tetragonal LaRu2Al2B (space group P4/mmm, tetragonal); DFT (r2SCAN); calculated density 6.68 g/cc; energy above the lowest-energy combination of other phases -29 meV/atom; cohesive energy (E_coh) 5.67 eV per atom; D(E_F) 0.32 per eV per atom